First-principles data

Compound & Theory & Remark & Segregation energy from the same defect in bulk RhAl (negative if bound) [eV] \\
\hline
diffusion of the Rh vacancy along the Σ5 (310)[001] symmetric tilt grain boundary in CsCl-type RhAl & r2SCAN meta-GGA & not checked against measurements & -0.15 \\